Simulation summary

## tavorite-type NiLiSO4F, neutral O-site vacancy (V_O) (site 1 of 4), 32-atom cell
HSE results
computed widest gap near the Fermi level: 4.424 eV
computed gap between filled and empty levels: 4.424 eV
net spin moment of the cell: 0.000 μB
largest spin moment on one atom: 1.778 μB

## tetragonal Al2NiCoIr2Zr2 [P-4m2]
PBEsol+DMFT results
largest lasting moment of a d shell in the paramagnet: 0.792 μB
largest instantaneous moment of a d shell: 1.553 μB

## Ti2TaNbN4 [I4/mmm], (100) surface, 6.5 Å film
GGA-PBEsol results
surface energy: 1.54 J/m²

## cubic Cr2WV(110) [Fm-3m], 4.2 Å film
GGA-PBEsol results
surface energy: 3.38 J/m²

## tetragonal Zr4ScN4 [I4/m], C replacing N (C_N), 1 in 16
r²SCAN results
density of states within about 0.4 eV of the Fermi level: 0.344 states/eV per atom

## orthorhombic SnRhIr [Pnma]
vdW-DF3-opt2 results
remark: doubtful: it includes the strain energy of another functional's geometry
energy of mixing from Rh2Sn and Ir2Sn in the Pnma structure: 3.274 meV/atom

## trigonal Zr2O [P-3m1]
r2SCAN+rVV10 results
density of states within about 0.2 eV of the Fermi level: 0.291 states/eV per atom
mean Fermi velocity: 5.578 10⁵ m/s

## orthorhombic Sn2SrTe3 [Pmc2_1]
B3LYP results
computed widest gap near the Fermi level: 1.337 eV
computed gap between filled and empty levels: 1.337 eV

## tetragonal CuZr8(001) [I4/mmm], 4.2 Å film
HSE results
computed band gap: 0.00 eV

## tetragonal SnGaCu2La [P4/nmm]
HISS results
computed band gap: 0.00 eV

## tetragonal RuSr2LiO6(100) [I4/m], 8.2 Å film
GGA-PBEsol results
remark: doubtful: the cells may differ in a second way, such as a distortion that only some of them made, so their differences needn't come from the stated change
work function: 5.53 eV

## Fe3Al2Si3 [P-1], Hf substituting for Fe (12-fold site), 1 in 12
r²SCAN results
substitution energy: 3.42 eV

## monoclinic Ga2In3As4Sb(010) [Cm], 8.5 Å film
GGA-PBEsol results
ionization potential: 4.89 eV

## ZrRb2Br6, (111) surface slab, about 12 Å thick (on the ordered crystal's own axes), with K for the outermost Rb
PBEsol+SOC results
ionization potential: 6.36 eV

## tetragonal SnNbTa(100) [I4mm], 3.5 Å film
HSE results
work function: 3.68 eV

## wurtzite indium monoarsenide, Ga replacing In (Ga_In), 1 in 18
GGA-PBEsol results
computed gap between filled and empty levels: 0.000 eV